Relaxed structures from a DFT study of one impact of a neutral 25 eV Br atom on a rearranged form of amorphous Si3N4 with F and NH; incident along the normal, on a line that passes 1.77 Å from H 0.7 Å above the top and 1.30 Å from N at the top

They can include metastable forms, forms that only their symmetry keeps from distorting, and reference structures, such as a clean host or a free molecule. Many lattices were held, and may come from another functional. Learned potentials proposed many of the starting structures, and made any amorphous part.

A slab after an impact (1 Br, 10 F, 36 H, 82 N and 62 Si atoms, net moment 1 μB), relaxed in r2SCAN with the first 54 atoms held:
191
Lattice="-10.1355 10.8538 0 -11.3213 -10.8538 0 0 0 22.8" pbc="T T F"
H -9.133 -6.306 2
H -8.54 4.547 2
H -11.556 -6.593 2.169
H -15.703 2.331 2.18
H -4.975 2.331 2.18
H -10.963 4.261 2.169
H -18.052 -3.519 2.398
H -7.324 -3.519 2.398
H -15.069 -2.802 2.417
H -4.34 -2.802 2.417
H -17.973 2.948 2.589
H -7.245 2.948 2.589
H -15.792 -0.397 2.727
H -5.063 -0.397 2.727
H -16.229 4.859 2.786
H -5.5 4.859 2.786
Si -10.314 -6.276 2.898
Si -9.721 4.578 2.898
H -9.366 -2.286 3.009
H -8.773 8.568 3.009
H -11.715 -9.051 3.179
H -11.122 1.802 3.179
N -7.587 -3.935 3.282
N -6.995 6.919 3.282
N -13.239 -4.598 3.483
H -19.083 -0.472 3.474
H -8.355 -0.472 3.474
Si -16.265 1.868 3.478
Si -5.536 1.868 3.478
N -17.746 2.662 3.536
N -7.018 2.662 3.536
N -12.646 6.255 3.483
H -10.863 -1.938 3.608
N -15.983 0.144 3.553
N -5.254 0.144 3.553
H -12.725 0.884 3.606
H -1.996 0.884 3.606
H -10.27 8.916 3.608
N -10.362 -4.662 3.706
Si -14.621 -3.364 3.714
Si -3.893 -3.364 3.714
N -9.769 6.191 3.706
N -13.318 0.096 3.828
N -2.59 0.096 3.828
Si -6.53 -5.104 3.882
Si -9.091 -3.468 3.867
Si -5.938 5.75 3.882
Si -8.498 7.385 3.867
N -11.715 -2.3 4.019
N -11.122 8.554 4.019
N -10.128 -7.307 4.276
N -9.535 3.546 4.276
N -18.792 -0.411 4.433
N -8.064 -0.411 4.433
Si -11.818 -3.998 4.267
Si -11.226 6.856 4.263
Si -11.459 -8.437 4.522
N -15.897 -4.221 4.546
N -5.168 -4.222 4.543
Si -10.862 2.41 4.525
Si -14.772 0.469 4.647
Si -4.044 0.47 4.648
N -12.944 -7.499 4.739
N -12.35 3.348 4.741
Si -8.425 -7.433 4.803
Si -13.332 -5.803 4.815
N -14.241 -2.116 4.796
N -3.513 -2.115 4.792
Si -12.763 -1.193 4.81
Si -2.037 -1.193 4.807
N -15.078 2.166 4.778
N -4.35 2.169 4.774
Si -7.832 3.416 4.806
Si -12.738 5.046 4.807
N -7.437 -6 5.114
N -6.845 4.852 5.115
N -10.874 -9.76 5.601
N -8.939 -3.026 5.575
Si -18.579 -1.608 5.638
Si -7.846 -1.61 5.639
Si -19.291 0.793 5.6
Si -8.559 0.789 5.605
N -10.279 1.092 5.609
Si -13.867 3.036 5.633
Si -3.137 3.034 5.634
N -8.346 7.828 5.577
N -12.237 -4.853 5.728
N -11.637 5.99 5.72
N -14.728 -6.111 5.849
N -14.135 4.741 5.838
N -18.401 2.222 6.029
N -7.671 2.222 6.037
N -17.04 -2.123 6.097
N -6.304 -2.132 6.098
Si -15.355 -1.832 6.083
Si -4.621 -1.833 6.089
Si -15.574 -4.624 6.225
Si -4.838 -4.623 6.222
N -15.032 -0.136 6.262
N -4.301 -0.136 6.258
N -12.443 -0.488 6.412
N -1.709 -0.499 6.409
Si -7.325 -5.776 6.842
N -18.932 -0.357 6.818
N -8.191 -0.358 6.817
Si -6.734 5.067 6.843
Si -10.927 0.068 7.007
Si -0.204 0.083 6.998
N -13.256 2.132 6.997
N -2.524 2.123 6.986
N -14.899 -3.191 7.099
N -4.13 -3.201 7.086
Si -9.342 -3.804 7.159
Si -13.704 0.435 7.172
Si -2.974 0.422 7.179
Si -8.742 7.043 7.151
N -8.943 -5.527 7.343
N -16.982 -4.548 7.259
N -6.241 -4.544 7.261
N -8.352 5.325 7.349
Si -12.028 -5.181 7.376
Si -11.439 5.657 7.365
N -16.779 3.709 7.592
N -6.052 3.705 7.603
N -11.479 -6.813 7.71
Si -17.279 -2.851 7.71
Si -6.569 -2.852 7.712
Si -17.792 2.378 7.681
Si -7.052 2.362 7.69
N -10.876 4.034 7.713
N -10.947 -3.929 7.816
N -10.359 6.931 7.795
N -10.523 -1.332 7.92
N -9.938 9.532 7.933
Si -12.523 -8.188 8.033
Si -11.919 2.662 8.032
N -8.255 -2.843 8.197
N -7.661 8.012 8.201
N -11.548 -9.585 8.298
Si -9.857 -6.647 8.342
Si -7.321 -0.26 8.274
Si -18.057 -0.244 8.27
N -10.954 1.263 8.31
Si -9.256 4.197 8.347
N -12.859 5.753 8.333
N -13.438 -5.068 8.361
N -16.99 1.069 8.394
N -6.25 1.053 8.403
H -16.212 3.925 8.408
H -5.475 3.92 8.412
N -9.126 -8.203 8.603
Si -14.192 -3.579 8.612
N -8.526 2.645 8.615
Si -13.601 7.251 8.608
N -16.814 -1.422 8.677
N -6.084 -1.439 8.678
Si -10.845 8.293 8.71
Si -11.417 -2.562 8.753
N -3.476 0.138 8.781
N -14.206 0.163 8.8
Si -8.668 9.225 9.049
H -13.454 -5.736 9.13
N -13.049 -2.464 9.143
Si -9.271 -1.643 9.073
H -12.848 5.106 9.121
Si -15.869 -0.018 9.152
Si -5.119 -0.044 9.153
N -12.449 8.34 9.175
Si -10.107 -9.473 9.303
Si -9.498 1.362 9.303
F -13.289 -7.843 9.4
H -13.373 -1.533 9.411
N -19.315 -0.106 9.448
N -8.577 -0.114 9.443
F -12.689 2.998 9.406
H -13.694 0.633 9.547
H -2.86 0.317 9.576
F -9.982 -5.976 9.79
F -4.563 -3.756 9.76
F -15.309 -3.726 9.751
F -9.387 4.879 9.791
H -2.495 -1.903 9.971
N -10.356 -2.401 10.123
N -9.752 8.403 10.104
F -10.584 -8.998 10.734
F -15.923 0.141 10.735
F -5.16 0.075 10.739
H -10.156 -3.144 10.782
F -9.977 1.789 10.755
H -9.56 7.662 10.771
Br -0.931 -0.845 11.694
